Simulation summary

CCSD(T)//ωB97X-D3(BJ) gives the loss of O₂CH from Ga(O₂CH)₂ to give Ga(O₂CH) in the gas phase (remark: not checked against measurements) a bond dissociation energy at 0 K of 2.48 eV.